Calculated properties

compound  system  functional  remark  electromechanical coupling kt² [%]
wurtzite GaN co-doped with Zn (8.33% of cation sites) and Ti (8.33% of cation sites)  (0001) film at +2% biaxial strain, one quasi-random Ga40Zn4Ti4N48 cell  LDA  not checked against measurements  4.3